First-principles data

HSE06 gives the Zn–Zn complex (ZnAl–ZnAl) in sapphire (Al₂O₃) (charge -1, spin 1/2, about C1 symmetry, nucleus: Zn with 6 O at 1.93 to 2.16 Å, part of the defect, 1.96 Å from the atom with the most spin) (remark: HSE06, which gave the structure, may spread the hole too far; the isotropic part lacks core polarization) a ⁶⁷Zn A-tensor principal value closest to zero of -14.6 MHz, a principal component of A(⁶⁷Zn) with the second-largest absolute value of -34.6 MHz and a zinc-67 hyperfine interaction along the principal axis of strongest coupling of -36.0 MHz.
HSE06 predicts that the Zn–Ga complex (ZnAl–GaAl) in wurtzite AlN in #186 (charge +1, spin 1, about Cs symmetry, nucleus: Zn with 4 N at 1.92 to 2.15 Å, part of the defect, 2.15 Å from the atom with the most spin) (remark: the isotropic part lacks core polarization) has a ⁶⁷Zn A-tensor principal value closest to zero of -65.3 MHz, a principal component of A(⁶⁷Zn) with the second-largest absolute value of -66.6 MHz and a zinc-67 hyperfine interaction along the principal axis of strongest coupling of -72.4 MHz.
HSE06 predicts that the F–Ag complex (FO–AgZn) in B4 OZn (charge +1, spin 1/2, about Cs symmetry, nucleus: Zn with 4 O at 1.96 to 1.99 Å, 3.25 Å from the atom with the most spin, mean of 2 alike) (remark: the isotropic part lacks core polarization) has a ⁶⁷Zn A-tensor principal value closest to zero of -4.60 MHz, a principal component of A(⁶⁷Zn) with the second-largest absolute value of -4.79 MHz and a zinc-67 hyperfine interaction along the principal axis of strongest coupling of -5.94 MHz.
HSE06 gives the Zn–Li complex (ZnGa–LiZn) in GaInO₄Zn in #10 (Ga and Zn ordered in rows, charge -1, spin 1/2, about C1 symmetry, nucleus: Zn with 5 O at 1.98 to 2.24 Å, part of the defect, 2.01 Å from the atom with the most spin) (remark: the isotropic part lacks core polarization) a ⁶⁷Zn A-tensor principal value closest to zero of -14.5 MHz, a principal component of A(⁶⁷Zn) with the second-largest absolute value of -14.7 MHz and a zinc-67 hyperfine interaction along the principal axis of strongest coupling of -16.5 MHz.